Compound	Space group	Method	Cell volume per atom [Å^3/atom]
triclinic InAlSO₂	P1	MACE-MPA-0 (machine-learned potential)	16.6